Computed values

When Si-site Ca in zinc-blende Ge0.5Si0.5 in F-43m (ordered model, neutral, Ca relaxed off the site) is calculated with r²SCAN (remark: rough, as its electronic state depends on the k-points), the calcium–germanium separation (2 closest Ge atoms neighbouring Ca or its initial position) is 2.75 angstrom and the Ca–Ge distance (3rd to 4th nearest Ge among the neighbors of Ca and of its initial site) is 2.86 angstrom.